formula  symmetry  case  method  formation energy [eV per atom]
LiMgIr4Sn4  P21/m  2 + 2 superlattice  MACE-MPA-0 (machine-learned potential)  -0.31